Within DD-PBE0 on HSE06 geometries, a Si-on-Hf antisite defect in HfSiO4 in I41/amd (charge +1, spin 1/2, about C1 symmetry, nucleus: Si with 4 O at 1.57 to 1.67 Å, 1.67 Å from the atom with the most spin) (remark: a lower, rearranged state exists; the isotropic part lacks core polarization) is found to have a ²⁹Si Fermi contact term of 28.8 MHz and an anisotropic ²⁹Si hyperfine constant b (A∥ = a + 2b) of -0.89 MHz. pentane-2,4-dionate on the Mo(321) surface (1.11 nm² cell, acac: acetylacetonate) was studied in rev-vdW-DF2 (remark: not checked against measurements; a forced packing, past saturation), where its Ē_f per adsorbate (θ = 4.5 nm⁻², zero of energy: CH4(g), H2O(g), H2(g)) equals 3.40 eV. An O atom (bonded to 2 In and 1 Ga; to 3 In and 1 Ga without the defect; 2.28 Å from the defect) at interstitial H (charge -1; as a hydroxyl; nearest metals Ga at 2.4 Å, In at 2.4 Å, Zn at 2.5 Å, Zn at 2.7 Å and In at 3.1 Å) in amorphous oxide with a metal composition of In:Ga:Zn = 2:2:1 was studied in r2SCAN (remark: not checked against measurements; a learned potential made the glass; metals trap two of the electrons, and in HSE06 such forms are almost never as stable as charge +1; includes a lasting rearrangement of the glass; without the cell's charged background, about 0.2 eV higher per unit of positive charge; with the core hole its sign may differ), where its initial-state O 1s core-level binding energy shift relative to the O average in the defect-free film equals -0.69 eV and its ΔEB(O 1s, initial state) with respect to the same site in the defect-free cell equals -0.31 eV. An interstitial Na atom in C in Fd-3m was studied in DD-RSH-CAM (remark: this charge state isn't settled), where its dNN(Na–C) at q = -1 equals 1.73 Å. An isolated [10-10] nanowire with a diameter of 1.2 nm, made of MoP in P-6m2 (44 atoms per unit cell, composition Mo22P22, T = 300 K, transport along the wire axis) was studied in r2SCAN (remark: not checked against measurements; magnetic here, unlike the bulk, perhaps spuriously; functionals differ widely on its moments; the k-mesh may miscount a channel), where its G_ball equals 3.01 G₀, its ballistic conductance per unit cross-sectional area equals 0.206 ×10¹⁵ S/m², its area-normalized ballistic conductance relative to bulk equals 0.347, its σ/σ_bulk (same constant τ) equals 0.0802 and its ratio of majority-spin to total ballistic conductance equals 60 %. CF on an otherwise clean Ru(0001) surface (intact molecule, surface coverage 0.99 nm^-2) was studied in r2SCAN+rVV10 (remark: this method missed its lab check), where its adsorption energy (negative if bound) equals -5.52 eV. An In atom (bonded to 6 O; 3.71 Å from the defect) at interstitial H (charge -1; as H on metal; nearest metals In at 1.9 Å, In at 2.0 Å, Ga at 2.7 Å, Ga at 2.8 Å and Zn at 3.0 Å) in a-InGaZnO4 (cooling rate 3 K/ps) was studied in r2SCAN (remark: not checked against measurements; a learned potential made the glass; usually not the lowest form at this charge; without the cell's charged background, about 0.2 eV higher per unit of positive charge; with the core hole its sign may differ), where its initial-state In 1s core-level binding energy shift relative to the In average in the defect-free film equals -0.02 eV and its ΔEB(In 1s, initial state) with respect to the same site in the defect-free cell equals -0.06 eV. Within transition-state theory on optB88-vdW//r2SCAN+rVV10, the reaction BuSH → SBu* + H* (by S-H scission, opening one of the surface's Si-N bonds; BuSH = butanethiol) on β-Si3N4(0001) with Si-H and NH surface densities of 6.0 and 6.0 nm⁻² (surface cell area 1.50 nm², p = 10 Pa) (remark: r2SCAN+rVV10 missed its lab check on sticking probabilities; a lower path may exist; with estimated vibrations) is found to have a decadic logarithm of the rate coefficient in s⁻¹ for reaction out of the adsorbed state at 250 °C of -7.2. Within transition-state theory on HSE06-D3(BJ)//r2SCAN+rVV10 with a ωB97M-V cluster correction, the etch step (*O)3Si(OH) + HF(g) + HF(g) → (*O)3SiF + HF(g) + H2O(g) (HF replacing OH, with a second HF as the proton's relay) on amorphous SiO2 with 1.4 × 10¹⁴ free OH groups/cm² (Si site with initial Si-O bond lengths of 1.62, 1.64, 1.64 and 1.66 Å, cleavage of the 1.62 Å bond, 1.45 nm² surface cell) (remark: r2SCAN+rVV10 missed its lab check on barriers; one patch of a glass that a learned potential made; one site of one small amorphous model; other bonds change too; the surface is metastable, as it has a lower form) is found to have a log10 of the rate constant in s⁻¹ for reaction from the adsorbed state at 25 °C of 0.9, a log10 of the rate constant in s⁻¹ for reaction from the adsorbed state at 250 °C of 5.3 and a log10 of the rate constant in s⁻¹ for reaction from the adsorbed state at 600 °C of 7.6. A C atom (bonded to 2 H and 2 C; one of 4 alike) of intact adsorbed HexSH on bare TiN (100) substrate (coverage 0.86 × 10¹⁴ cm⁻²) was studied in PBEsol ΔSCF on r2SCAN+rVV10 geometries (remark: its lab check passed, but had no case like this; the hole is probably overscreened in this small cell), where its BE(C 1s) relative to the Fermi edge with single-line experimental calibration equals 286.17 eV. Within ωB97M-V/SMD//B3LYP-D4, the cleavage of the Si–N bond of the silicon nitride cluster model Si(NH2)3-NHSiH3 by HCl in aqueous solution (associative reaction path, 1 M etchant as a preformed complex, 3 added explicit waters) (remark: this method missed its lab check; the change with temperature is unreliable; probably overstates the barrier, as another protonated group would leave first; ωB97M-V's Si-N barriers are far below those from measured etch rates) is found to have a ΔG‡(80 °C, largest rise from reactants or any earlier minimum, incl. off-path) of 135.1 kJ/mol and a log10 of the Eyring rate constant per bond (s⁻¹) at 80 °C and 1 M preassociated etchant of -7.1. A metal with a share of the trapped electrons at interstitial H (charge -1; with two electrons trapped on metals) in amorphous oxide with a metal composition of In:Ga:Zn = 5:1:6 was studied in r2SCAN (remark: such values missed their lab check; a learned potential made the glass; most sites may ionize in a larger cell; some sites aren't minima in HSE06; most sites include a lasting rearrangement of the glass; most sites are probably less stable than at charge +1), where its site-averaged magnitude of the ⁶⁷Zn NMR quadrupolar coupling C_Q (7 such Zn sites) equals 15.8 MHz, its lowest absolute value of C_Q(⁶⁷Zn) across 7 Zn-occupied sites equals 10.1 MHz, its maximum absolute nuclear quadrupole coupling constant C_Q of zinc-67 among 7 sites where that atom is zinc equals 23.0 MHz and its SD (1σ) of abs(C_Q) for ⁶⁷Zn over 7 Zn sites equals 4.9 MHz. The reaction [C2H5O]* + Mo(PhEt)2 → [C2H5O]Mo(PhEt)* + PhEt (Mo(PhEt)2 = bis(ethylbenzene)molybdenum) at a full inhibitor layer of ethanol (bound by EtOH + OH* → C2H5O* + H2O; 5.4 per nm²), less one molecule per cell, on a-Al2O3 (7.2 OH/nm²) (surface cell area 1.11 nm², p = 10 Pa) was studied in transition-state theory on r2SCAN+rVV10 (remark: not checked against measurements; crowded by its periodic images; from a constrained structure, not a true saddle; one patch of a glass that a learned potential made; the separated products may be too high; the slab has a lower form; the top may be a constrained point on the way into the layer; with estimated vibrations), where its log10 of the site-normalized net reaction rate in s⁻¹ at 150 °C, with competing channels neglected equals -27.9, its log10 of the site-normalized net reaction rate in s⁻¹ at 250 °C, with competing channels neglected equals -23.0 and its log10 of the site-normalized net reaction rate in s⁻¹ at 350 °C, with competing channels neglected equals -19.7. S_N at the (11-20) prismatic stacking fault in AlN in P63mc (1/2[1-101] translation, in the +1 charge state) was studied in r2SCAN (remark: not checked against measurements), where its segregation energy at the site closest to the fault plane (negative = bound) equals -0.423 eV. Within r2SCAN+rVV10 on rev-vdW-DF2 geometries, an ordered monolayer of the amine C18H39N (R-NH2 → RNH2*, R = octadecyl) on clean W(110) single-crystal surface (1-molecule cell, 3.54 molecules/nm²) (remark: this kind of calculation missed its lab check; such changes were mostly too negative) is found to have a ΔΦ of -2.74 eV. The reaction PH2* → PH* + H* (decomposition of an adsorbed fragment; the group's H moves to a surface C atom that is two bonds from its site) at two neighbouring atoms of a step's edge (C-PH2 and bare C) on stepped (0001) surface of 4H-SiC (bilayer step height), all other surface sites capped by H (periodic surface cell, 2.62 nm²) was studied in rev-vdW-DF2//r2SCAN+rVV10 (remark: r2SCAN+rVV10 missed its lab check on barriers), where its activation energy from the start of the reaction path equals 0.44 eV and its reverse barrier equals 1.46 eV. Within r2SCAN, an O atom (bonded to 4 In; 3.90 Å from the defect) at interstitial H (charge +1; as a hydroxyl; nearest metals In at 2.7 Å, In at 2.8 Å, In at 2.9 Å, In at 3.0 Å and In at 3.1 Å) in amorphous In-Ga-Zn oxide (In:Ga:Zn = 4:1:1) (remark: such values missed their lab check; a learned potential made the glass; includes a lasting rearrangement of the glass) is found to have a C_Q (e²qQ/h) of ¹⁷O of 2.91 MHz and a η (EFG) of 0.59. the aqueous reaction between HF and SiHF2-H that breaks the Si–H bond (3 additional explicit H₂O, etchant at 1 mol L⁻¹, associative reaction path) was studied in PBE0-D3(BJ)/SMD//B3LYP-D4 (remark: this method missed its lab check; the change with temperature is unreliable), where its log10 of the per-bond transition state theory rate in s⁻¹ at 80 °C in 1 M etchant equals 4.2. Within r2SCAN, the asymmetric 51.7° grain boundary (6 -8 5)/(2 0 -1) (Σ25) in fcc Cu (remark: not checked against measurements) is found to have a grain boundary energy per unit area of 0.92 J/m2. MoO2Cl2 adsorbed on a full inhibitor layer of butylphosphonic acid (bound by BuPO3H2 + OH* → PC4H10O3* + H2O; 3.3 per nm²) on a-HfO2 (6.7 OH/nm²) (simulation cell cross-section 1.19 nm²) was studied in rev-vdW-DF2//r2SCAN+rVV10 (remark: not checked against measurements; includes a rearrangement of the surface; one patch of a glass that a learned potential made; the reference layer relaxed to a lower form), where its non-dissociative adsorption energy (negative if bound) equals -0.51 eV. rutile TiO2 ((101)-oriented film fully strained on IrO2, P21/c symmetry, axes of the ideal rutile cell, monodomain at 0 K and fixed strain) was studied in PBEsol (remark: the same calculation in r2SCAN+rVV10 missed its lab check; functionals disagree over twofold along one direction; undoped rutile TiO2 comes out much too soft), where its avg. static dielectric constant κ equals 423, its static dielectric constant εs normal to the film plane equals 690, its a-axis static dielectric constant equals 423, its static dielectric constant along b equals 207 and its static permittivity εc equals 640. Within LC-ωPBE-D3(BJ)/SMD//B3LYP-D4, the aqueous cleavage of the Si-Cl bond of Si(OSiH3)(OH)2-Cl (a cluster model of SiO2 with leftover Cl) by F⁻ (3 further explicit waters, etchant at 1 mol/L, associative path) (remark: this method missed its lab check) is found to have a Gibbs free energy barrier at 25 °C (largest rise from the reactants or any preceding minimum) of 35.1 kJ/mol and a log10 of the per-bond transition state theory rate in s⁻¹ at 25 °C in 1 M etchant of 6.7. Within rev-vdW-DF2, CpH adsorbed on Si-terminated hexagonal MoSi2(10-11) (remark: this method missed its lab check) is found to have an adsorption energy E_ads (negative = bound) of -1.32 eV and a reaction energy of formation from gaseous CH4 and gaseous H2 of 4.68 eV. Within B3LYP-D4/C-PCM, the intermediate in the aqueous cleavage of the Ga-As bond of Ga(OH)2(H2O)-AsH2 (a cluster model of GaAs) by acid hydrolysis with H3O⁺ (3 further explicit waters, etchant at 1 mol/L, hydrolysis; at this point: with the bond whole and no new group other than water on the metal) is found to have a Ga–As distance to the leaving group of 2.463 Å. Within HSE06 ΔSCF on r2SCAN+rVV10 geometries, an N atom (in C9H24HfN3; bonded to 2 C and Hf) of the adsorbed product of the step Hf(NEtMe)4 → Hf(NEtMe)3* + NEtMe* on pristine (-111) facet of m-ZrO2 (coverage 0.75 × 10¹⁴ cm⁻²) (remark: not checked against measurements; the product may have lower forms) is found to have a binding-energy offset of the N 1s photoemission line from that of N bonded to one Hf and 2 C in Hf(NMeEt)4 gas of 0.04 eV. Within PBE0-D4//rev-vdW-DF2, solid Y(iPr-guan)3 (molecular crystal, space group P-1, 2 formula units per primitive cell) (remark: the same calculation in rev-vdW-DF2 missed its lab check on differences between like compounds) is found to have a static-lattice sublimation energy of 119.3 kJ/mol, a molar enthalpy of sublimation at T = 298 K of 115.9 kJ/mol and a ΔE_disp (D4 part of the static sublimation energy) of 153.8 kJ/mol. Within transition-state theory on HSE06-D3(BJ)//r2SCAN+rVV10 with a ωB97M-V cluster correction, the reaction SiH3CH3(g) + H* → SiH2CH3* + H2(g) (exchange with a surface group; the molecule's Si atom gives one of its own H atoms to the leaving group, and takes the surface's) at a surface Si atom on Si(110) with hydrogen termination (slab area 1.25 nm² per cell) (remark: not checked against measurements; a lower path may exist) is found to have a decadic logarithm of the rate of passage over the barrier (s⁻¹ per empty site) starting from gas at 1 Torr and 400 °C of -14.2, a decadic logarithm of the rate of passage over the barrier (s⁻¹ per empty site) starting from gas at 1 Torr and 600 °C of -9.9, a decadic logarithm of the rate of passage over the barrier (s⁻¹ per empty site) starting from gas at 1 Torr and 800 °C of -7.2, a decadic logarithm of the rate of passage over the barrier (s⁻¹ per empty site) starting from gas at 1 Torr and 1000 °C of -5.2, a log10 of the rate constant (s⁻¹) for reaction from the adsorbed state at 400 °C of -6.2 and a log10 of the rate constant (s⁻¹) for reaction from the adsorbed state at 600 °C of -1.7. solid Fe(tmeda)(hfac)2 (molecular crystal, space group C2/c, 2 formula units per primitive cell) was studied in rev-vdW-DF2, where its density ρ equals 1.734 g/cm³ and its unique-axis length equals 14.417 Å. the reaction Ta(N(CH3)2)4(NH)* → Ta(N(CH3)2)4N* + H* on N-terminated ε-TaN(10-11) was studied in RPBE//rev-vdW-DF2, where its Ea from the adsorbed reactant equals 0.75 eV. Within HSE06, wurtzite Ga0.75Sc0.25N doped with 2.08% B on the cation sites (fully relaxed Ga35Sc12BN48 supercell, one special quasi-random structure) (remark: not checked against measurements) is found to have an ε⊥(0) relative to c at fixed strain of 10.16 and a static dielectric tensor component ε33 at fixed strain of 12.35. Within ωB97M-V//ωB97X-D3(BJ), the gas-phase dissociation Ir(CO)2(NO)⁻ → Ir(CO)2 + NO⁻ (remark: not checked against measurements; unsure, as CCSD(T) disagrees) is found to have an E_diss at 0 K of 3.71 eV. Substitutional W on the Hf site in CdI2-type HfS2 was studied in HSE06, where its FWHM at 300 K of the luminescence from hole capture by a centre of charge -1 equals 0.35 eV.